Calculated properties

Q: What does r²SCAN+rVV10 give for MgZnTeSe [R3m, #160]?
A: The volumetric mass density is 4.48 g/cc, the decomposition energy (negative if stable) is 146 meV atom⁻¹ and the E_coh is 3.03 eV/atom.

Task: estimate the r²SCAN+U result for W₃TeO₁₂ [P1, #1].
Answer: K0 66 GPa

Task: estimate the Boltzmann equation in r²SCAN+U, with Ni's mass set to 6.9 result for inverse spinel NFO [Imma, #74] (temperature: 300, mass of: Ni, mass: 6.9) (remark: without scattering by spins).
Answer: r2SCAN+U phonon thermal conductivity in the b direction at 300 K from the Boltzmann transport equation with one element's atomic mass changed 29.39 W/(m K) and lattice thermal conductivity along the c axis at 300 K (BTE, r2SCAN+U, one element's mass altered) 25.83 W/(m K)

Q: What does r²SCAN+U give for RbYMnWO6 [P21]?
A: The atomic volume is 14.2 Å3/atom.

Q: What does r2SCAN give for CaLa2Bi2 [P4/mbm]?
A: The atomic volume is 34.3 Å3/atom.

Q: What does r2SCAN give for In₂AlN₃ [P6₃mc, #186]?
A: The volumetric mass density is 5.98 g/cc and the E_coh is 4.29 eV/atom.

Q: What does r²SCAN+U give for FeV2O6 [C2/c]?
A: The ΔHf is -2.19 eV/atom.
In experiments on FeV2O6 (phase not stated), the formation enthalpy is -1899 kJ/mol (298 K).

Q: What does r²SCAN+rVV10 give for SrPtSb₂ [Cmcm, #63]?
A: The volumetric mass density is 8.22 g/cc, the decomposition energy (negative if stable) is 54 meV atom⁻¹, the E_coh is 4.25 eV/atom and the electronic DOS g(EF) is 0.30 per eV per atom.

Q: What does r2SCAN give for Ce₂ZnSb₄ [P-4m2, #115]?
A: The maximum on-site magnetic moment is 0.96 μB, the saturation magnetic polarisation Js is 0.00 T, the magnitude of the spin polarisation P at the Fermi energy is 0.00 % and the energy of the lowest non-ferromagnetic order relative to the ferromagnetic state is -12 meV per magnetic atom.

Task: estimate the r²SCAN+rVV10 result for Sc₂TiIr₅B₂ [P4/mbm, #127].
Answer: ΔHf -0.96 eV/atom

Q: What does r²SCAN+rVV10, at 300 K with vibrations give for Ca₄Bi₃ [I-43d, #220]?
A: The V(300 K) from r2SCAN with phonon contributions is 32.06 Å3/atom.

Task: estimate the r2SCAN result for Y₃InN [Pm-3m, #221].
Answer: volumetric mass density 5.90 g/cc, decomposition energy (negative if stable) -97 meV atom⁻¹, E_coh 5.09 eV/atom and electronic DOS g(EF) 0.40 per eV per atom